## near-interface O vacancy in Al2O3/GaN(0001), interface 2, GaN (000-1) (N face)/amorphous Al2O3, d = 1.7 Å into the Al2O3, site bonded to 3 Al atoms
TASK results
remark: one site in one model; a metastable level in HSE06; a lower structure may be missing; the same calculation in HSE06 missed its lab check
defect transition level (+2/+1) above EV of GaN: 2.57 eV

## an O vacancy near the interface of SiO2 on GaN(1-100), 5.4 Å into the amorphous SiO2 from interface 2, at a site bonded to 2 Si
TASK results
remark: one site in one model; a metastable level in HSE06; the same calculation in HSE06 missed its lab check
defect transition level (+2/+1) above EV of GaN: 0.77 eV

## missing nitrogen atom near the interface of Al0.5Ga0.5N coherently grown on GaN(0001), interface 2: N-polar GaN(000-1) against Al0.5Ga0.5N, site 6.2 Å into GaN with 4 Ga neighbours
HISS results
remark: one site in one model; the same calculation in HSE06 missed its lab check
defect transition level (+3/+1) above EV of GaN: 0.87 eV
defect transition level (+1/0) above EV of GaN: 3.62 eV
defect transition level (0/-1) above EV of GaN: 3.68 eV

## N dangling bond (backed by three Ga) with S in place of the N near the interface of Al2SiO5 on GaN(0001), interface 2 (Al2SiO5 on N-polar GaN(000-1)), 1.2 Å into the GaN
HISS results
remark: one site in one model; one charge is only metastable; the same calculation in HSE06 missed its lab check
defect transition level (+2/+1) above EV of GaN: -0.02 eV

## N vacancy with added F near the interface of pseudomorphic Al0.25Ga0.75N on GaN(0001), interface 1 (Al0.25Ga0.75N on Ga-polar GaN(0001)), 1.6 Å into the GaN
TASK results
remark: one site in one model; the same calculation in HSE06 missed its lab check
defect transition level (+2/0) above EV of GaN: 2.43 eV

## Ga dangling bond (backed by three N) with Si in place of the Ga near the interface of Si3N4 on the polar faces of GaN, interface 1 (Si3N4 on Ga-polar GaN(0001)), 0.6 Å into the GaN
r2SCAN results
remark: one site in one model; the same calculation in HSE06 missed its lab check
defect transition level (+1/0) above EV of GaN: 1.74 eV

## near-interface N dangling bond back-bonded to three Ga atoms in HfO2/GaN(0001), interface 2 (HfO2 on N-polar GaN(000-1)), 1.2 Å into the GaN
r2SCAN results
remark: one site in one model; the same calculation in HSE06 failed its lab check on Si and SiC
defect transition level (0/-1) above EV of GaN: 0.21 eV